First-principles data

1. orthorhombic AlCl₈Mg₂Tl [Cmmm]: GGA-PBEsol electron effective mass 0.65 electron masses
2. triclinic BiNaO₁₂V₄ [P1̄], at a pressure of 5 GPa: r²SCAN calculated band gap 1.61 eV